Computed values

DFT-r2SCAN run on CuFeNi2Pt (Pm) (remark: doubtful: it includes the strain energy of another functional's geometry) finished: energy of mixing ΔE_mix (reference states: FePtNi3 and FePtCu3, both in space group R3m) = 25.48 meV per atom